## AlInSi2S6 (space group Cm)
HSE06+D3(BJ) results
remark: doubtful: the cell and its end members may not have kept one structure
mixing energy relative to InSiS₃ and AlSiS₃ in the C2/m structure: -7.592 meV/atom